Simulation summary

Calculations on a two-dimensional (2D) nanosheet of BiSbSeTe$_2$ with DFT (PBE) (remark: doubtful) yield a CBM depth below vacuum of 3.28 eV.
As measured, AlN (wurtzite, P63mc) has an electron affinity of 1.9 eV (298 K). Calculations on the (10$\bar{1}$0) face of wurtzite AlN in No. 186 (5.4 Å film) with HSE06@PBE yield a CBM depth below vacuum of 2.79 eV.
In the lab, CsI (Pm-3m) shows an electron affinity of 0.1 eV. With DFT-LDA, we obtain for the (001) face of rock-salt CsI (7.6 Å film) a CBM depth below vacuum of 1.06 eV.
Calculations on the (11$\bar{2}$0) face of Mg$_2$AsI in No. 160 (11.2 Å film) with DFT (PBE) yield a CBM depth below vacuum of 3.70 eV.
As measured, the (110) surface of InSb (F-43m) has an electron affinity of 4.59 eV (single crystal, (110) face, photoelectric threshold minus gap). With DFT-LDA, we obtain for the (110) face of InSb-I (11.5 Å film) a CBM depth below vacuum of 4.02 eV.
Calculations on the (100) face of HfTiO$_4$ in No. 119 (3.9 Å film) with DFT-LDA yield a CBM depth below vacuum of 3.62 eV.
Measurements on SiO2 (phase not stated) find an electron affinity of 0.9 eV. Calculations on the (0001) face of α-quartz SiO$_2$ (9.1 Å film) with DFT (PBEsol) yield a CBM depth below vacuum of 4.66 eV.
When TiO2 (phase not stated) is measured, the electron affinity is 4.1 eV. Calculations on the (010) face of TiO$_2$ in No. 62 (7.4 Å film) with DFT-LDA yield a CBM depth below vacuum of 4.67 eV.
With WC, we obtain for the (11-20) surface of MgCdZn3S5 in R3m (5.8 Å film) a CBM depth below vacuum of 3.18 eV.
Experiment gives BN (cubic, F-43m) an electron affinity of -0.3 eV. With DFT (PBE), we obtain for the (11$\bar{2}$0) face of wurtzite BN (11.5 Å film) a CBM depth below vacuum of 2.71 eV.
With r2SCAN+D4, we obtain for a sheet of BiSb3Te6 in Pm (1 layer) a CBM depth below vacuum of 4.11 eV.
In experiments on GaSe (phase not stated), the electron affinity is 3.35 eV. With r2SCAN meta-GGA, we obtain for a two-dimensional (2D) nanosheet of GaSe in No. 12 (2 layers) a CBM depth below vacuum of 3.62 eV.
With DFT (PBE), we obtain for the (001) face of B1 MgSe (5.4 Å film) a CBM depth below vacuum of 3.33 eV.
Calculations on the (11$\bar{2}$0) face of CdHgS$_2$ in No. 156 (8.3 Å film) with HSE06@PBE yield a CBM depth below vacuum of 4.30 eV.
With DFT (PBEsol), we obtain for the (11$\bar{2}$0) face of GaAlSb$_2$ in No. 156 (6.5 Å film) a CBM depth below vacuum of 4.61 eV.
With DFT (PBEsol), we obtain for the (100) face of beta-InGaO$_3$ (12.7 Å film) a CBM depth below vacuum of 4.93 eV.
With rev-vdW-DF2, we obtain for the (001) surface of KNaTe in Pnma (18.5 Å film) a CBM depth below vacuum of 2.03 eV.
With HSE06 hybrid DFT, we obtain for the (11$\bar{2}$0) face of hexagonal delafossite ScCuO$_2$ (8.1 Å film) a CBM depth below vacuum of 1.51 eV.
When Li3Sb (hexagonal, P63/mmc) is measured, the electron affinity is 2.9 eV (n-type). Calculations on the (0001) face of hexagonal Li$_3$Sb in No. 194 (4.2 Å film) with PBE0@PBE yield a CBM depth below vacuum of 1.37 eV.
With PBE0@PBE, we obtain for the (010) face of HgP$_4$ in No. 14 (15.6 Å film) a CBM depth below vacuum of 3.86 eV.
Calculations on the (001) face of GeSiO$_4$ in No. 4 (14.1 Å film) with DFT (PBEsol) yield a CBM depth below vacuum of 5.23 eV.
Calculations on a two-dimensional (2D) nanosheet of CdGeI$_4$ in No. 6 (3 layers) with PBE+D3(BJ) yield a CBM depth below vacuum of 3.94 eV.
With PBE+D3(BJ), we obtain for a two-dimensional (2D) nanosheet of Re$_3$Te$_2$Se$_2$Br in No. 2 (2 layers) a CBM depth below vacuum of 5.03 eV.
Calculations on a two-dimensional (2D) nanosheet of Ga$_2$TeSe in No. 160 (2 layers) with HSE06@PBE (remark: doubtful) yield a CBM depth below vacuum of 3.60 eV.
Calculations on a (110) film of GaBi (about 9 Å thick, with As for the outermost Bi) with DFT (PBEsol) yield a CBM depth below vacuum of 4.50 eV.
With HSEsol, we obtain for the (11-20) surface of CuPt-ordered InGaSb2 in R3m (6.8 Å film) a CBM depth below vacuum of 4.40 eV.
Calculations on the (100) face of In$_3$Ga$_2$As$_4$Sb in No. 44 (8.5 Å film) with PBE+D3(BJ) yield a CBM depth below vacuum of 3.94 eV.
With RPBE, we obtain for the (010) face of NbVO$_5$ in No. 8 (3.7 Å film) a CBM depth below vacuum of 4.20 eV.
With SCAN, we obtain for a neutral Te-on-Se antisite (site 1 of 2) in a sheet of Ga6Se3Te2S (36-atom cell) (remark: doubtful) a CBM depth below vacuum of 3.65 eV.
Measurements on CdSe (P63mc) find an electron affinity of 4.95 eV (approximate value). With DFT (PBEsol), we obtain for the (11$\bar{2}$0) face of wurtzite CdSe in No. 186 (8.6 Å film) a CBM depth below vacuum of 4.28 eV.
With DFT (PBEsol), we obtain for a two-dimensional (2D) nanosheet of 2H-WTe$_2$ (3 layers) a CBM depth below vacuum of 3.77 eV.
Calculations on the (0001) face of LuOF in No. 166 (18.6 Å film) with DFT (PBEsol) yield a CBM depth below vacuum of 2.05 eV.